HgCd4Te5 (space group R3m), interstitial Hg
functional: r²SCAN+rVV10
E_b of one added Hg atom: -1.38 eV
effective volume of one added mercury atom: 25.9 Å^3
total magnetic moment of the cell with one extra Hg atom relative to the pristine cell: 0.00 Bohr magnetons